Computed values

r²SCAN+rVV10 predicts that the tetragonal (P42/nmc) phase of Hf0.5Zr0.5O2 doped with Gd on 6.25% of cation sites, with 1.56% of the O sites vacant for charge compensation (film constrained in plane to the (111) net of the polar phase, biaxially strained by -3%, own lowest-energy orientation, alloy modeled by one Hf15Zr15Gd2O63 SQS) (remark: the tetragonal cell is distorted, and is tetragonal only on average) has a mean Z* of Gd of 4.01 e, a mean Z* of Hf of 5.16 e, a mean Z* of Zr of 5.30 e and a mean Z* of O of -2.62 e. r²SCAN+rVV10 predicts that the P21/c monoclinic phase of HfO2 with Gd dopants at 6.25% of cation sites and charge-neutralizing O vacancies at 1.56% of sites (film constrained in plane to the (001) net of the polar phase, biaxially strained by -1%, own lowest-energy orientation, alloy modeled by one Hf30Gd2O63 SQS) has a mean Z* of Gd of 3.94 e, a mean Z* of Hf of 5.11 e and a mean Z* of O of -2.56 e. r²SCAN+rVV10 predicts that the tetragonal (P42/nmc) phase of ZrO2 doped with Gd on 6.25% of cation sites, with 1.56% of the O sites vacant for charge compensation (film constrained in plane to the (111) net of the polar phase, biaxially strained by +3%, own lowest-energy orientation, alloy modeled by one Zr30Gd2O63 SQS) (remark: the tetragonal cell is distorted, and is tetragonal only on average) has a mean Z* of Gd of 4.07 e, a mean Z* of Zr of 5.33 e and a mean Z* of O of -2.66 e.